Computed values

When a neutral S monovacancy (V_S) in spinel CdAl₂S₄ is calculated with r2SCAN+rVV10, the change of the net moment by a vacancy is 0.00 μB.
We ran r²SCAN on TiPt5Sb [P4/mmm] and found that its energy of formation is -0.7 eV per atom.
When monoclinic Hf₂Fe₇ [C2/m] is calculated with r²SCAN, the energy of formation is -0.1 eV per atom.
When orthorhombic ScTe₂ [Immm] is calculated with r2SCAN+rVV10, the net moment is 0.0 μB per atom.